DFT results

The (100) surface of Cu3Sn (space group I4/mmm) (9.6 Å film) was studied in PET-MAD-S 1.6 (machine-learned potential), where its surface formation energy equals 1.14 J/m^2.